r2SCAN gives V_O + N near the interface of a-Al2O3 on a-InGaZnO4 (1.5 Å into the amorphous InGaZnO4 from interface 1) (remark: one site in one model; the glass itself may hold the carrier; includes a wider rearrangement of the stack; the same calculation in HSE06 missed its lab check) a (+1/-1) charge transition level above the a-InGaZnO4 VBM of 1.04 eV.
TASK gives C on the O site near the a-SiO2/a-InGaZnO4 heterointerface (interface model 2) (6.6 Å into the amorphous InGaZnO4 from interface 1) (remark: one site in one model; one charge is only metastable; includes a wider rearrangement of the stack; an unsure charge correction; the same calculation in HSE06 missed its lab check) a (+4/+3) charge transition level above the a-InGaZnO4 VBM of 3.61 eV.
HISS gives an O vacancy with 2 Y in place of 2 Hf beside it near the interface of amorphous HfO2 on amorphous InGaZnO4 (0.0 Å into the amorphous HfO2 from interface 1) (remark: one site in one model; a metastable level in HSE06; includes a wider rearrangement of the stack; the same calculation in HSE06 missed its lab check) a (-1/-2) charge transition level above the a-InGaZnO4 VBM of 3.15 eV.